First-principles data

| formula | case | functional | remark | result |
|---|---|---|---|---|
| clean amorphous InGaZnO₄ | surface Zn atom (bonded to 3 O, and to As of the adsorbate; 1.6 Å below the adsorbate-free surface's top heavy atom) beside intact adsorbed AsH3, coverage 0.86 per nm² | PBEsol ΔSCF on r²SCAN+rVV10 geometries | its lab check passed, but had no case like this; one small patch, and a learned potential made the glass | core-level Zn 2p3/2 binding-energy shift (relative to the substrate's own line) 0.56 eV |
| hydroxylated wurtzite ZnO(0001) (5.6 bridging OH/nm²) | Zn atom (in C2H5Zn; bonded to C, and to 2 O of the surface) of the adsorbed product of the step O-H* + ZnEt2 → O-ZnEt* + C2H6, coverage 0.92 per nm² | PBEsol ΔSCF on r²SCAN+rVV10 geometries | not checked against measurements; the slab has an unscreened polarization field; the product may have lower forms | core-level Zn 2p3/2 binding-energy shift (relative to Zn bonded to 2 C in gaseous ZnEt2) -3.61 eV |